First-principles data

[r2SCAN] amorphous bismuth gallium aluminum tellurium oxide (Bi0.25Ga0.15Al0.11Te0.49O1.745) (remark: a learned potential made the glass): static dielectric constant = 18.932
[r2SCAN with HSE06 band edges] Ba2LaNbO6 (C2/m, no. 12), fluorine atom occupying an oxygen lattice site, 4i position, fractional coordinates 0.27, 0, 0.2 (remark: further charges may be stable): transition level below conduction band (+1/0) = 0.24 eV
[r2SCAN+rVV10] potassium tetrabromomercurate (K2HgBr4) (Pbam, no. 55): quadrupole coupling size (Hg) = 270 MHz, highest NQR line (Hg) = 136 MHz
[r2SCAN] SrOsF6 (P-1), 189Os Mössbauer spectrum: quadrupole coupling (Os) = 25.14 mm/s, field gradient Vzz (Os) = 35.3 ×10²¹ V/m², field gradient's asymmetry (Os) = 0.03
[r2SCAN] La3AgC (C2/m, no. 12): volume = 28 Å³ per atom
[r2SCAN+SOC] Fe4NiRh3 (I4/mmm, no. 139): magnetic anisotropy constant = 0.33 MJ/m³, magnetic anisotropy energy = 0.043 meV per magnetic atom, magnetic anisotropy field = 0.45 T, magnetic hardness parameter = 0.34, bound on the energy product = 507 kJ/m³
[r2SCAN with HSE06 band edges] In4Sn3O12 (P1, no. 1), tin vacancy defect, Wyckoff position 1a (0.26, 0.08, 0.54): transition level above valence band (-3/-4) = 2.17 eV, transition level below conduction band (-3/-4) = 0.57 eV
[r2SCAN with HSE06 band edges] scheelite-type barium molybdate (I41/a, no. 88), yttrium atom occupying a barium lattice site, growth conditions most conducive to defect formation (remark: further charges may be stable): formation energy with Fermi level at valence band top (charge +1) = -3.24 eV, formation energy with Fermi level at valence band top (charge 0) = 1.03 eV
[r2SCAN] Y4CoCu3 (Pmm2, no. 25): Curie Weiss temperature = 344 K
[r2SCAN+rVV10] LiOH·H2O (C2/m, no. 12), calculated at 300 K: median lifetime (heat carriers) = 3.1 ps
[r2SCAN+rVV10 with HSE06 band edges] FeAl6(001)/GeSb2Te4(0001) (remark: this method failed a lab check: a barrier's change between two metals on one substrate): electron barrier = 0.15 eV, hole barrier = -0.02 eV
[r2SCAN+SOC] MnRhAl2 (P4/mmm, no. 123): orbital moments (spins along c, Mn) = 0.025 μB, orbital moments (spins along c, Rh) = 0.004 μB, orbital moments (spins along a, Mn) = 0.011 μB, orbital moments (spins along a, Rh) = 0.002 μB
[r2SCAN with HSE06 band edges] AgScS2 (P-3m1), Mn on Sc's site: transition level above valence band (0/-1) = 0.74 eV, transition level below conduction band (0/-1) = 1.19 eV
[HSE06] iridium diphosphide (IrP2) (P21/c, no. 14), phosphorus vacancy defect, Wyckoff position 4e at (0.34, 0.62, 0.13): transition level above valence band (+1/0) = 0.54 eV, transition level below conduction band (+1/0) = 0.62 eV
[r2SCAN] NbVNi (Imma): Curie Weiss temperature = 42 K
[r2SCAN] Y3Mg3AuZn2 (P-62m, no. 189): field gradient Vzz (Au) = 6.06 ×10²¹ V/m², field gradient's asymmetry (Au) = 0.00, quadrupole coupling size (Au) = 80.1 MHz, highest NQR line (Au) = 40.0 MHz
[r2SCAN] Dy3NiAlS7 (P63): Curie Weiss temperature without 4f moments = -116 K
[HSE06] Ba2SrFeO6 (Fm-3m): sizes of the largest moments within atomic spheres (Fe) = 2.68 μB, sizes of the largest moments within atomic spheres (O) = 0.19 μB
[r2SCAN+SOC] Y3Fe2Ni7 (R-3m): magnetic anisotropy constant = -0.62 MJ/m³, magnetic anisotropy energy = -0.34 meV per magnetic atom
[r2SCAN] Fe3RhAl4 (P4/mmm, no. 123): states at the Fermi level per eV per atom of its element (Fe 3d) = 0.46, states at the Fermi level per eV per atom of its element (Rh 4d) = 0.15, states at the Fermi level per eV per atom of its element (Al 3p) = 0.094
[r2SCAN+SOC] Zr2FePt9 (P4/mmm): magnetic anisotropy constant = 0.22 MJ/m³, magnetic anisotropy energy = 0.26 meV per magnetic atom
[r2SCAN] Sc5Pt2Au2 (Cmce, no. 64), 197Au Mössbauer spectrum: quadrupole splitting (Au) = -1.96 mm/s, field gradient Vzz (Au) = -18.4 ×10²¹ V/m², field gradient's asymmetry (Au) = 0.13
[r2SCAN+rVV10] AgBi6S9 (C2/m), neutral Ag vacancy, Ag-rich (remark: ends as Bi on Ag's site, 4.6 Å from a vacancy of Bi): formation energy = -0.1 eV
[r2SCAN+rVV10] KOsCl6 (R-3): quadrupole coupling size (Os) = 26.1 MHz, highest NQR line (Os) = 13.0 MHz